TaW$_3$Cu$_2$ (Cmmm), +3% [010] uniaxial strain; HSE06; calculated band gap: 0.0 eV